Calculated properties

We ran r2SCAN on Sr4CaF10 (I4/m) and found that its effective mass of electrons is 0.54 m_e.

When FrK2CoO2 (I4/mmm, #139) is calculated with r2SCAN, the effective mass of electrons is 0.60 m_e.

We ran r2SCAN+rVV10 on RbBiSiS4 (P21/c, #14) and found that its effective mass of electrons is 0.61 m_e.

We ran r2SCAN+rVV10 on rubidium guanidinate (Pnma, #62) and found that its effective mass of electrons is 1.40 m_e.

We ran r2SCAN on Na2TlBO3 (Pmmn, #59) and found that its effective mass of electrons is 0.67 m_e.

We ran r2SCAN on RbLiWO4 (Cc) and found that its effective mass of electrons is 0.71 m_e.

We ran r2SCAN on Ag2BiO3 (Pnn2, #34) and found that its effective mass of electrons is 3.00 m_e.

When MgRhAsO6 (P-31c, #163) is calculated with r2SCAN, the effective mass of electrons is 4.70 m_e.

We ran r2SCAN+rVV10 on RbTlRhCl6 (P312) and found that its effective mass of electrons is 42.00 m_e.

When Al2VO(BO3)2 (R32, #155) is calculated with r2SCAN+U, the effective mass of electrons is 0.55 m_e.

When Sr2SeAt2 (P-3m1, #164) is calculated with r2SCAN+rVV10, the effective mass of electrons is 0.58 m_e.

When NaGe2N3 (Cmc21, #36) is calculated with r2SCAN, the effective mass of electrons is 0.29 m_e.

We ran r2SCAN+rVV10 on KAsSe2 (Cc, #9) and found that its effective mass of electrons is 0.91 m_e.

When K2PbPuCl8 (Pmmm, #47) is calculated with r2SCAN+rVV10, the effective mass of electrons is 9.30 m_e.

We ran r2SCAN+rVV10 on CePdBi (F-43m, #216) and found that its effective mass of electrons is 0.75 m_e.

We ran r2SCAN+rVV10 on Sr2PuBr6 (C2/m, #12) and found that its effective mass of electrons is 0.50 m_e.

We ran r2SCAN+rVV10 on Rb2BiUTe4 (P2/m) and found that its effective mass of electrons is 0.30 m_e.

When BaCuAs (P213, #198) is calculated with r2SCAN+rVV10, the effective mass of electrons is 0.63 m_e.

When beta-dimagnesium silicate is calculated with r2SCAN, the effective mass of electrons is 0.41 m_e.

When CeV2O6(IO3) (Pbcm, #57) is calculated with r2SCAN, the effective mass of electrons is 22.00 m_e.

When CaTiOsO6 (C2, #5) is calculated with r2SCAN, the effective mass of electrons is 13.00 m_e.

We ran r2SCAN on Hf2ON2 (C2, #5) and found that its effective mass of electrons is 1.60 m_e.

We ran r2SCAN+rVV10 on MgPuCl6 (C2/m, #12) and found that its effective mass of electrons is 18.00 m_e.

We ran r2SCAN+rVV10 on FrGdZnSe3 (Cmcm, #63) and found that its effective mass of electrons is 1.60 m_e.

We ran r2SCAN on Li2NdReN4 (Pmn21) and found that its effective mass of electrons is 1.40 m_e.

When RbCuBr2F (P21/m) is calculated with r2SCAN+rVV10, the effective mass of electrons is 6.10 m_e.

When CsTlRhCl6 (P312) is calculated with r2SCAN+rVV10, the effective mass of electrons is 34.00 m_e.

When α-aluminum orthoarsenate is calculated with r2SCAN, the effective mass of electrons is 0.51 m_e.

We ran r2SCAN+rVV10 on WMoS4 (Cmm2, #35) and found that its effective mass of electrons is 0.72 m_e.

When C34H30N4O2 (P-1, #2) is calculated with r2SCAN+rVV10, the effective mass of electrons is 9.50 m_e.

We ran r2SCAN+rVV10 on C13H14CuN2O6 (P-1, #2) and found that its effective mass of electrons is 20.00 m_e.

When C20H10F6 (C2/c) is calculated with r2SCAN+rVV10, the effective mass of electrons is 5.10 m_e.